r2SCAN+rVV10 run on C54 TiSi2(001)/bilayer-graphene coincidence interface with C at a substitutional Si site, substituting for Si 2.4 Å from the interface plane, one solute atom per 0.59 nm², matched at 1:4 surface cells, rotated by 0.1°, graphene strained by -2.8% and -3.4%, with a the shortest axis and c the longest (remark: not checked against measurements; an idealized interface, with no sites tried inside the graphene) finished: segregation energy from its most stable form, off the lattice sites beside an empty Si site, in bulk TiSi2 (negative if bound) = -1.94 eV